r²SCAN+rVV10 run on bare AlAs (110) surface, reaction H2Se(g) → SeH* + H* (dissociative adsorption; SeH goes to the Al atom and H to the As atom) at two bonded surface atoms (bare Al and bare As), 1.36 nm² supercell (remark: this method missed its lab check on barriers) finished: Ea (from the adsorbed state) = 0.72 eV, transition-state energy relative to the separated reactants = -0.36 eV, ΔE‡_rev = 1.01 eV
RPBE//r²SCAN+rVV10 run on F-covered SiO2(0001) (α-quartz, 9.7 F/nm²), etch step (*O)SiF3 + *Si-F → *O-*Si + SiF4(g) (SiF4 leaving, with a neighbour's F; once the site has reacted with 1 HF), 1.44 nm² surface cell (remark: r2SCAN+rVV10 missed its lab check on barriers) finished: kinetic barrier = 2.99 eV, activation energy of the reverse reaction starting from the adsorbed products = 1.20 eV
HSE06-D3(BJ)//r²SCAN+rVV10 with a CCSD(T) cluster correction run on β-Si3N4 (0001) slab, Si-H coverage 6.0 nm⁻² and NH coverage 6.0 nm⁻², etch step (*N)2(*NH)SiH + H2O(g) → (*N)(*NH)SiH(OH) + *NH (H2O breaking the Si-N back bond (to *N)), 1.50 nm² surface cell (remark: r2SCAN+rVV10 missed its lab check on barriers) finished: energy barrier from the adsorbed reactants to the transition state = 1.58 eV, transition-state energy relative to the separated reactants = 1.22 eV, ΔE‡_rev = 0.56 eV, effective barrier (largest energy rise from an earlier to a later state along the pathway) = 1.58 eV
rev-vdW-DF2//r²SCAN+rVV10 run on N-adatom 2×2 surface of AlN(0001), covered with H, reaction CH3(g) + H* → CH4(g) (abstraction by a radical) at a surface N adatom, 1.00 nm² surface cell (remark: r2SCAN+rVV10 missed its lab check on barriers; a higher saddle may lie on the way; an electron probably moves on adsorption; the barrier may be largely the molecule's release from another site; the surface has already gained unpaired spins) finished: activation barrier from the adsorbed state = 0.95 eV
r²SCAN+rVV10 run on GaF3(01-12) at its fivefold site, ligand transfer F* + HCOOH → HCOO* + HF, which hands HCOO to a top Ga atom (originally bonded to 5 F), 2.01 nm² surface cell (remark: this method missed its lab check on barriers; a lower path may exist) finished: intrinsic activation energy (relative to the adsorbed reactant) = 1.28 eV, transition-state energy relative to the separated reactants = -0.68 eV, activation energy of the reverse reaction, measured from the adsorbed products = 1.95 eV, overall activation energy with desorption included, taken as the largest climb from any state to a later one = 1.48 eV
rev-vdW-DF2//r²SCAN+rVV10 run on amorphous AlOF, ligand transfer F* + Ga(CH3)3 → CH3* + GaF(CH3)2, which hands CH3 to a top Al atom (originally bonded to 4 F and 2 O), 1.39 nm² cell (remark: r2SCAN+rVV10 missed its lab check on barriers; a higher saddle may lie on the way; a lower path may exist; one site of one small amorphous model; the barrier may be largely the molecule's release from another site; the starting site has a lower form) finished: intrinsic activation energy (relative to the adsorbed reactant) = 0.76 eV, transition-state energy relative to the separated reactants = 0.11 eV, activation energy of the reverse reaction, measured from the adsorbed products = 0.17 eV
r²SCAN+rVV10 run on bare Ge(100), with buckled dimers (p(2×2)), reaction Ti(OiPr)4 → Ti(OiPr)3* + OiPr* (dissociative adsorption), 1.28 nm² cell (remark: this method missed its lab check on barriers; a lower path may exist; crowded by its periodic images) finished: activation barrier from the adsorbed state = 0.23 eV, transition-state energy relative to the separated reactants = -1.63 eV, backward reaction barrier = 0.11 eV, overall reaction barrier, maximum energy rise from any state to a subsequent state = 0.23 eV
RPBE//r²SCAN+rVV10 run on hydroxylated α-Al2O3 (0001) with a bridging OH density of 15.3 nm⁻², reaction O-H* + AsCl3 → O-AsCl2* + HCl (first ligand exchange), 1.37 nm² supercell (remark: r2SCAN+rVV10 missed its lab check on barriers) finished: Ea (from the adsorbed state) = 0.79 eV, transition-state energy relative to the separated reactants = 0.86 eV, reverse barrier height measured from the adsorbed product state = 0.41 eV, effective barrier with desorption included (largest climb from any state to a later one along the reaction path) = 0.86 eV
RPBE//r²SCAN+rVV10 run on Si(100)-(2×1):Cl with one Cl per dimer atom, etch step (*Si)2(*SiCl)SiCl + NH3(g) → (*Si)2(*SiCl)Si(NH2) + HCl(g) (NH3 replacing Cl), 1.18 nm² surface cell (remark: r2SCAN+rVV10 missed its lab check on barriers; a higher saddle may lie on the way; the saddle covers only a later part of the step) finished: energy barrier from the adsorbed reactants to the transition state = 0.50 eV
r²SCAN+rVV10 run on a-Si2N2O slab carrying 1.7 NH2, 3.4 OH and 3.4 NH per nm² of surface, etch step (*N)(*O)2SiF + HF(g) + H2O(g) → (*N)(*O)SiF2 + *OH + H2O(g) (HF breaking the Si-O back bond, with H2O as the proton's relay), Si bound before reaction to one F (1.59 Å), two O (1.62 and 1.62 Å) and one N (1.70 Å), of which the 1.62 Å bond breaks, 1.18 nm² in-plane cell (remark: this method missed its lab check on barriers; a higher saddle may lie on the way; a lower path may exist; its edge-sharing tetrahedra may be unusually reactive; one patch of a glass that a learned potential made; one site of one small amorphous model; the surface is metastable, as it has a lower form) finished: energy barrier from the adsorbed reactants to the transition state = 2.16 eV, transition-state energy relative to the separated reactants = 0.60 eV, activation energy of the reverse reaction starting from the adsorbed products = 1.47 eV
RPBE//r²SCAN+rVV10 run on (2×1)-reconstructed diamond(100) surface, each dimer carbon bonded to a single H, etch step (*C)2(*CH)CH + H2O(g) → (*C)2CH(OH) + *CH2 (H2O breaking the C-C dimer bond), 1.01 nm² surface cell (remark: r2SCAN+rVV10 missed its lab check on barriers; the saddle may be that of another motion) finished: energy barrier from the adsorbed reactants to the transition state = 3.61 eV, transition-state energy relative to the separated reactants = 3.67 eV, ΔE‡_rev = 1.29 eV, effective barrier (largest energy rise from an earlier to a later state along the pathway) = 3.67 eV
RPBE//r²SCAN+rVV10 run on hydroxylated h-La2O3(0001) with 10.0 OH/nm², reaction O-H* + O-Zr(NEtMe)3* → (O)2Zr(NEtMe)2* + HNEtMe (later ligand exchange; following O-H* + Zr(NEtMe)4 → O-Zr(NEtMe)3* + HNEtMe; the grafted Zr is bonded to one O and one OH of the surface), 1.20 nm² surface cell (remark: r2SCAN+rVV10 missed its lab check on barriers) finished: forward reaction barrier, Ea,fwd = 0.47 eV, reverse reaction barrier relative to the adsorbed product state = 0.85 eV, overall reaction barrier, maximum energy rise from any state to a subsequent state, including product desorption = 0.47 eV
RPBE//r²SCAN+rVV10 run on Ni(111) with 1.2×10¹⁴ Br/cm² on its terrace, etch step *Ni + *Br → NiBr(g) (the Ni is an adatom, and takes Br from the terrace), 0.83 nm² surface cell (remark: not checked against measurements) finished: ΔE‡ = 0.17 eV, activation energy of the reverse reaction, measured from the adsorbed products = 0.33 eV
r²SCAN+rVV10 run on bare (010) surface of β-Ga2O3, ligand transfer O* + BF3 → O-BF2* + F*, which hands F to a top Ga atom (originally bonded to 3 O), 1.37 nm² surface cell (remark: not checked against measurements; the surface is metastable, as it has a lower form) finished: intrinsic activation energy (relative to the adsorbed reactant) = 0.20 eV, transition-state energy relative to the separated reactants = -2.34 eV, backward reaction barrier = 0.48 eV
HSE06-D3(BJ)//r²SCAN+rVV10 run on (110) MgF2 surface, ligand transfer F* + BCl3 → Cl* + BFCl2, which hands Cl to a top Mg atom (originally bonded to 5 F; already with 1 Cl in place of as many F), 1.58 nm² surface cell (remark: r2SCAN+rVV10 missed its lab check on barriers; a lower path may exist) finished: intrinsic activation energy (relative to the adsorbed reactant) = 1.03 eV, transition-state energy relative to the separated reactants = -0.08 eV, activation energy of the reverse reaction, measured from the adsorbed products = 0.29 eV
HSE06-D3(BJ)//r²SCAN+rVV10 run on clean (110) face of GeO2 in the tetragonal rutile structure, etch step CF4(g) → CF3 (on 1 O) + F (on 1 Ge) (CF4 breaking its C-F bond), 1.07 nm² surface cell (remark: not checked against measurements; sensitive to the slab's thickness) finished: energy barrier from the adsorbed reactants to the transition state = 2.15 eV, transition-state energy relative to the separated reactants = 1.86 eV, ΔE‡_rev = 3.22 eV, effective barrier (largest energy rise from an earlier to a later state along the pathway) = 2.15 eV